DFT results

At the MACE-MPA-0+D3(BJ) (machine-learned potential) level, Mg₄SSe₃ in No. 221 shows a volume of 19 Å³/atom.
According to rev-vdW-DF2, As₂GeHf₆ in No. 157 has a density of states within about 0.4 eV of the Fermi level of 0.449 states/eV per atom.
At the DFT (PBEsol) level, the (11-20) surface of Sr2FeAuO6 in R-3 (8.4 Å film) (remark: not the ground state) shows a work function of 5.6 eV.
According to HSE12s, the (001) surface plane of IrSnY in No. 62 (8.0 Å film) (remark: doubtful) has a density of states within about 0.2 eV of the Fermi level of 0.507 states/eV per atom.
At the HISS+SOC level, the (100) surface plane of IrNi₂Rh in No. 119 (3.6 Å film) shows a calculated band gap of 0.0 eV.
According to SCAN+rVV10, Mg substituting for Sc (site 2 of 2) in Al₂N₃Sc in No. 8 (1 in 6) has a calculated widest gap near the Fermi level of 3.752 eV and a calculated gap between filled and empty levels of 0.000 eV.
At the HSE12s level, the (010) surface plane of O₈Ti₃W in No. 71 (9.8 Å film) (remark: doubtful: this k-mesh is coarse for a metal) shows a work function of 5.5 eV.
At the hybrid DFT (HSE06) level, the (0001) surface plane of AgPt in No. 164 (9.5 Å film) shows a density of states within about 0.2 eV of the Fermi level of 0.422 states/eV per atom.
According to hybrid DFT (HSE06), a neutral P vacancy (site 2 of 3) in La6P5S in C2/m (36-atom cell) has a density of states within about 0.4 eV of the Fermi level of 0.265 states/eV per atom.
According to hybrid DFT (HSE06), a neutral vacant O site (site 2 of 3) in Ag₂O₇P₂ in No. 12 (33-atom cell) has a density of states within about 0.4 eV of the Fermi level of 0.194 states/eV per atom.
At the rVV10 level, a sheet of Mo₂NbSSe₅ in No. 8 (2 layers) shows a density of states within about 0.2 eV of the Fermi level of 0.434 states/eV per atom.
According to hybrid DFT (HSE06), neutral antisite Hf on the Zr sublattice (site 2 of 2) in HfScZr₆ in No. 187 (24-atom cell, from the pure elements) (remark: doubtful: it includes the strain energy of another functional's geometry) has a formation energy of 0.0 eV.
According to hybrid DFT (HSE06), the (100) surface plane of In₃Mg₂Pd₂ in No. 12 (4.6 Å film) (remark: doubtful: it includes the strain energy of another functional's geometry) has a surface energy of 0.9 J/m2.
At the DFT (PBEsol) level, the (10-10) surface plane of Ag₆LaSr₂ in No. 191 (7.1 Å film) shows a work function of 3.4 eV.
According to DFT (r2SCAN), Te substituting for Se (2-fold site) in a sheet of S₂Se₂SnW (8.33% Te) has a height between the outermost atoms of 3.455 Å, a mean distance from the doped site to its 2 nearest neighbours of 2.770 Å and a change in area per atom of 0.792 %.
At the HISS level, Cs₂S₂Zn in No. 72 shows a calculated widest gap near the Fermi level of 4.096 eV and a calculated gap between filled and empty levels of 4.096 eV.
According to DFT (r2SCAN), Sb substituting for Ta in MoNTa in No. 129 (1 in 8) has a density of states within about 0.4 eV of the Fermi level of 0.266 states/eV per atom.
According to vdW-DF3-opt1, Hf substituting for Y in BiIrY in No. 157 (1 in 9) (remark: doubtful: it includes the strain energy of another functional's geometry) has a substitution energy of 0.7 eV.
According to hybrid DFT (HSE06), Ca3AuAl3Ge2 in P31m has a density of states within about 0.4 eV of the Fermi level of 0.142 states/eV per atom.
At the DFT (PBEsol) level, the (100) surface of Ag2GeS2Se in Cmc21 (5.9 Å film) shows an electron affinity of 4.2 eV.
At the MACE-MPA-0 (machine-learned potential) level, a substitutional Ni dopant (12-fold site) in beta-W (1 in 32) shows a substitution energy of 0.2 eV.
According to hybrid DFT (HSE06), Gd₂GePd₄Si₃ in No. 38 has a calculated band gap of 0.0 eV.
At the DFT (LDA) level, a neutral Ca vacancy in CaTiF6 in R-3 (32-atom cell) shows a calculated widest gap near the Fermi level of 4.407 eV and a calculated gap between filled and empty levels of 0.000 eV.
According to hybrid DFT (HSE06), the (001) surface plane of Ag₄Au in No. 139 (10.3 Å film) has a work function of 4.0 eV.
At the DFT (PBEsol) level, I₂Nb₅Se₂₄Ta in No. 66 shows an elastic Debye temperature of 130.9 K.
According to PBEsol+DMFT, Cd substituting for Cr in CrN in No. 139 (1 in 16) has a largest lasting moment of a d shell in the paramagnet of 2.741 μB and a largest instantaneous moment of a d shell of 2.978 μB.
According to HISS, a neutral vacant P site (3-fold site) in CrNiP in No. 189 (27-atom cell) has a density of states within about 0.4 eV of the Fermi level of 0.251 states/eV per atom, a spin polarisation near the Fermi level of 12.89 %, a net spin moment of the cell of 30.65 μB and a largest spin moment on one atom of 3.486 μB.
According to hybrid DFT (HSE06), a neutral vacant Ta site (site 2 of 2) in C₆NbTa₂V₃ in No. 99 (48-atom cell) has a density of states within about 0.4 eV of the Fermi level of 0.348 states/eV per atom.
According to rVV10, Ge substituting for C in rhombohedral graphite (C) in R-3m (1 in 64) has a substitution energy of 5.9 eV.
According to DFT (PBEsol), the (110) surface plane of Al₅Co₂Ni₂Rh in No. 123 (6.1 Å film) has a net magnetic moment of 0.0 μB/atom.
At the PET-OMat-S (machine-learned potential) level, Mg3Pd2Ag3 in P-62m shows a bulk modulus of 76 GPa.
At the DFT (PBEsol) level, Cu₂Si in No. 189 shows a density of states within about 0.2 eV of the Fermi level of 0.233 states/eV per atom.